Computed values

InGeS3 [P-31m] was studied in an optimally tuned hybrid (PBE-based), where its tuned share of exact exchange at short range equals 24.2 % and its spread of the Wannier function that it's tuned on equals 4.72 Å². Within an optimally tuned hybrid (PBE-based), CoAl5(BO3)6 [P-3] is found to have a tuned share of exact exchange at short range of 30.7 % and a spread of the Wannier function that it's tuned on of 0.82 Å².